DFT results

When the gas-phase reaction Hacac → CH3C(OH)CHCO + CH3 (Hacac: acetylacetone (enol)) is calculated with ωB97M-V//PBE0-D3(BJ), the Δ_rH(298 K) is 375.4 kJ/mol.
When the gas-phase metathesis ScCl3 + Al(N(CH3)2)3 → Sc(N(CH3)2)Cl2 + Al(N(CH3)2)2Cl is calculated with PBE0-D3(BJ)//ωB97X-D3(BJ) (remark: not checked against measurements), the Δ_rH(298 K) is -5.8 kJ/mol.
We ran RPBE//PBE0-D3(BJ) on the gas-phase reaction W(C6H6)2 → W(cyclo[CCHCHCHCHCH])(C6H6) + H (remark: not checked against measurements) and found that its Δ_rH(298 K) is 367.1 kJ/mol.
When the gas-phase reaction SbBr3 + NH3 → SbBr2(NH2) + HBr is calculated with PBE0-D3(BJ) (remark: not checked against measurements), the ΔH_rxn at 298 K is 82.7 kJ/mol and the entropy of reaction, ΔS_rxn (T = 298 K, P = 1 bar) is 15 J/(mol K).
We ran PBE0-D3(BJ)//ωB97X-D3(BJ) on the gas-phase oxygen atom transfer reaction RuOF4 + CO → RuF4 + CO2 (remark: the same calculation in ωB97M-V missed its lab check on transition metals' reaction enthalpies) and found that its Δ_rH(298 K) is -251.1 kJ/mol.
We ran r2SCAN-D4//ωB97X-D3(BJ) on the oxidative addition reaction Pt(PF3)3 + H2 → PtH2(PF3)3 in the gas phase (remark: the same calculation in ωB97M-V missed its lab check on transition metals' reaction enthalpies; the path may end in a higher isomer of the product) and found that its Δ_rH(298 K) is -20.7 kJ/mol.
When the gas-phase protolysis IrH(CO)4 + N2H4 → Ir(NH2NH)(CO)4 + H2 is calculated with CCSD(T)//ωB97X-D3(BJ) (remark: the same calculation in ωB97M-V missed its lab check on transition metals' reaction enthalpies; a species has a lower, rearranged form), the Δ_rH(298 K) is 96.3 kJ/mol.
When the gas-phase reaction IrF6 + NH3 → IrF5(NH2) + HF is calculated with ωB97M-V//PBE0-D3(BJ) (remark: not checked against measurements; a ground state's spin is unsure), the ΔH_rxn at 298 K is -72.9 kJ/mol, the Gibbs free energy of reaction at 298 K and 1 bar is -78 kJ/mol, the Gibbs free energy of reaction at 500 K and 1 bar is -82 kJ/mol and the Gibbs free energy of reaction at 700 K and 1 bar is -87 kJ/mol.
We ran ωB97M-V//ωB97X-D3(BJ) on the gas-phase reaction HfI4 + SiH(NH2)3 → HfHI3 + SiI(NH2)3 (second reactant: a molecular model of a hydride on nitride; surface modeled: silicon nitride) (remark: not checked against measurements) and found that its Δ_rH(298 K) is 87.4 kJ/mol, its Gibbs free energy change for the reaction at 100 °C and 1 bar is 78.1 kJ/mol, its Gibbs free energy change for the reaction at 200 °C and 1 bar is 74.8 kJ/mol, its Gibbs free energy change for the reaction at 300 °C and 1 bar is 71.2 kJ/mol and its Gibbs free energy change for the reaction at 400 °C and 1 bar is 67.5 kJ/mol.
We ran ωB97M-V//ωB97X-D3(BJ) on the gas-phase ligand exchange MoCl5 + AlH(CH3)2 → MoHCl4 + Al(CH3)2Cl (remark: not checked against measurements) and found that its Δ_rH(298 K) is -126.6 kJ/mol, its Gibbs free energy change for the reaction at 100 °C and 1 bar is -131.5 kJ/mol, its Gibbs free energy change for the reaction at 200 °C and 1 bar is -132.5 kJ/mol, its Gibbs free energy change for the reaction at 300 °C and 1 bar is -133.3 kJ/mol and its Gibbs free energy change for the reaction at 400 °C and 1 bar is -134.0 kJ/mol.
When the gas-phase oxidative addition IrCp(CO) + HI → IrHCpI(CO) is calculated with PBE0-D3(BJ)//ωB97X-D3(BJ) (remark: the same calculation in ωB97M-V missed its lab check on transition metals' reaction enthalpies; strong spin-orbit coupling is left out), the Δ_rH(298 K) is -286.0 kJ/mol.
We ran optB88-vdW//PBE0-D3(BJ) on the gas-phase reaction AlH2F → AlHF + H (remark: not checked against measurements) and found that its Δ_rH(298 K) is 342.4 kJ/mol.
We ran r2SCAN-D4//ωB97X-D3(BJ) on the gas-phase reaction SiCl(CH3)3 + SiH3OH → Si(CH3)3(OSiH3) + HCl (second reactant: a molecular model of a lone silanol, in its smallest model; surface modeled: silica) (remark: not checked against measurements) and found that its Δ_rH(298 K) is -11.9 kJ/mol.
We ran PW6B95-D3(BJ)//ωB97X-D3(BJ) on the gas-phase insertion TaI5 + SiCl2 → Ta(SiCl2I)I4 (remark: the same calculation in ωB97M-V missed its lab check on transition metals' reaction enthalpies; the bond is only partly broken in the product) and found that its Δ_rH(298 K) is -142.1 kJ/mol.
We ran ωB97M-V//PBE0-D3(BJ) in PySCF on the gas-phase reaction Al(MeCp)(CH3)2 → Al(CH3)2 + MeCp (remark: not checked against measurements) and found that its Δ_rH(298 K) is 339.1 kJ/mol.
When the gas-phase reaction Al(CH3CH(CH2)CH3)2(MeCp) → Al(CH3CH(CH2)CH3)(MeCp) + CH3CH(CH2)CH3 is calculated with CCSD(T)//PBE0-D3(BJ) (remark: not checked against measurements), the Δ_rH(298 K) is 308.9 kJ/mol.
When the gas-phase reaction Ru(cyclo[CHCHCHCHN])(EtCp) + C6H5OH → Ru(OC6H5)(EtCp) + cyclo[CHCHCHCHNH] (second reactant: a molecular model of a phenolic hydroxyl; surface modeled: an oxidised carbon mask, or a resist) is calculated with r2SCAN-D4//ωB97X-D3(BJ) (remark: not checked against measurements; the new group bends back onto the metal, which a surface may not allow), the Δ_rH(298 K) is 107.9 kJ/mol.
We ran ωB97M-V//PBE0-D3(BJ) on the gas-phase reaction Ga(NEtMe)3 + HF → GaF(NEtMe)2 + HNEtMe (remark: not checked against measurements) and found that its ΔH_rxn at 298 K is -66.5 kJ/mol, its Gibbs free energy of reaction at 298 K and 1 bar is -80 kJ/mol, its Gibbs free energy of reaction at 500 K and 1 bar is -89 kJ/mol and its Gibbs free energy of reaction at 700 K and 1 bar is -98 kJ/mol.
When the insertion channel of the gas-phase SiF2 + RhCl(PF3)2 reaction leading to Rh(SiClF2)(PF3)2 is calculated with PBE0-D3(BJ)//ωB97X-D3(BJ) (remark: the same calculation in ωB97M-V missed its lab check on transition metals' reaction enthalpies; the bond is only partly broken in the product), the Δ_rH(298 K) is -226.3 kJ/mol.
We ran CCSD(T)//PBE0-D3(BJ) on the gas-phase reaction Zr(tBu)(NMe2)3 → ZrH(NMe2)3 + Me2C=CH2 (remark: not checked against measurements) and found that its ΔH_rxn at 298 K is 89.4 kJ/mol.
When the vapor-phase ligand metathesis of RhCl3 with AlI3 giving RhCl2I and AlClI2 is calculated with PBE0-D3(BJ)//ωB97X-D3(BJ) (remark: not checked against measurements; a ground state's spin is unsure), the Δ_rH(298 K) is -78.5 kJ/mol.
We ran r2SCAN-D4//ωB97X-D3(BJ) on the gas-phase reaction MoCp2 + Si(NH2)4 → MoH(NHSi(NH2)3)Cp2 (second reactant: a molecular model of an amino group; surface modeled: silicon nitride) (remark: not checked against measurements) and found that its Δ_rH(298 K) is -68.8 kJ/mol.
When the gas-phase formation of Al(CH3O)F2 and HF from AlF3 and CH3OH by protonolysis is calculated with r2SCAN-D4//ωB97X-D3(BJ), the Δ_rH(298 K) is 42.7 kJ/mol.
When the gas-phase reaction Al(N(CH3)2)2(hfac) → Al(N(CH3)2)(hfac) + N(CH3)2 (hfac: hexafluoroacetylacetonate) is calculated with r2SCAN+rVV10//PBE0-D3(BJ) (remark: not checked against measurements), the Δ_rH(298 K) is 271.8 kJ/mol.
When the gas-phase reaction Sn(NiPr2)4 → Sn(NHiPr)(NiPr2)3 + propene is calculated with PBE0-D3(BJ) (remark: not checked against measurements), the ΔH_rxn at 298 K is 33.6 kJ/mol and the entropy of reaction, ΔS_rxn (T = 298 K, P = 1 bar) is 213 J/(mol K).
When the silyl-transfer reaction SiHCl3 + Si2H6 → SiH3SiHCl2 + SiH3Cl in the gas phase is calculated with PW6B95-D3(BJ)//ωB97X-D3(BJ) (remark: not checked against measurements), the Δ_rH(298 K) is 7.3 kJ/mol.
We ran r2SCAN-D4//ωB97X-D3(BJ) on the silyl-transfer reaction VOCl3 + Si2H6 → VO(SiH3)Cl2 + SiH3Cl in the gas phase (remark: not checked against measurements; a species has a lower, rearranged form) and found that its Δ_rH(298 K) is 39.6 kJ/mol.
We ran optB88-vdW//PBE0-D3(BJ) on the gas-phase reaction cyclo[CH(SiH3)CHCHCHCH] → CpH + SiH2 (remark: not checked against measurements) and found that its Δ_rH(298 K) is 240.1 kJ/mol.
We ran ωB97M-V//ωB97X-D3(BJ) on the gas-phase insertion Co(tmeda)Cl2 + SiCl2 → Co(SiCl3)(tmeda)Cl (tmeda: tetramethylethylenediamine) (remark: this method missed its lab check on transition metals' reaction enthalpies) and found that its Δ_rH(298 K) is -125.5 kJ/mol, its Gibbs free energy change for the reaction at 100 °C and 1 bar is -58.6 kJ/mol, its Gibbs free energy change for the reaction at 200 °C and 1 bar is -39.7 kJ/mol, its Gibbs free energy change for the reaction at 300 °C and 1 bar is -20.8 kJ/mol and its Gibbs free energy change for the reaction at 400 °C and 1 bar is -1.9 kJ/mol.
When the gas-phase reaction BCl2(NiPr2) → BHCl2 + iPrN=CMe2 is calculated with r2SCAN-D4//PBE0-D3(BJ) (remark: not checked against measurements), the ΔH_rxn at 298 K is 188.3 kJ/mol.
When the gas-phase reaction WO2F2 → WO2F + F is calculated with r2SCAN+rVV10//PBE0-D3(BJ), the Δ_rH(298 K) is 595.6 kJ/mol.
When the gas-phase reaction Sn(iPr)(NMe2)3 + HF → Sn(iPr)F(NMe2)2 + HNMe2 is calculated with r2SCAN-D4//PBE0-D3(BJ) (remark: not checked against measurements), the ΔH_rxn at 298 K is -78.7 kJ/mol.